compound; space group; functional; electron density-of-states effective mass [m_e]; Nc at 300 K [per cm³]; energy offset of the second conduction band from the first [eV]; hole mass [m_e]; hole DOS mass mdh [m_e]; Nv at 300 K [per cm³]
C₁₄H₂₂O₄; P2₁; r2SCAN+rVV10; 3.1; 1.4e+20; 0.03; 17; 15; 1.5e+21